{"compound": "RhPtPd4", "space_group": "C2/m", "system": "(001) surface, 8.4 Å film", "method": "HSE12", "remark": "doubtful: it includes the strain energy of another functional's geometry", "surface energy γ [J/m²]": 1.58}
{"compound": "monoclinic In5S7 (110)", "space_group": "C2/m", "system": "10.8 Å thick film", "method": "rev-vdW-DF2", "remark": "doubtful: it includes the strain energy of another functional's geometry", "surface energy γ [J/m²]": 0.50}
{"compound": "monoclinic CsLiCdO2", "space_group": "C2/m", "system": "neutral interstitial H atom (H_{i}), 30-site supercell, all Δμ = 0 relative to the elemental phases", "method": "DFT (PBEsol)", "defect formation energy [eV]": 0.63}
{"compound": "B2 VRu", "space_group": "Pm-3m", "system": "Ni substitutional on vanadium (Ni_{V}), 1/16 substitution", "method": "optB86b-vdW", "remark": "doubtful: it includes the strain energy of another functional's geometry", "substitution energy E_sub [eV]": -0.43}